1. amorphous Ga-Zn oxide (Ga:Zn = 1:2), Zn atom (bonded to 5 O; 3.91 Å from the defect) at an O vacancy holding two H (charge +2; as one H on metal and a hydroxyl; the missing O was bonded to 1 Ga and 3 Zn; nearest metals Ga at 1.7 Å, Zn at 2.3 Å, Zn at 2.8 Å, Zn at 3.0 Å and Zn at 3.4 Å): LAK on r2SCAN geometries (remark: such values missed their lab check; a learned potential made the glass) ⁶⁷Zn quadrupolar coupling constant C_Q -23.6 MHz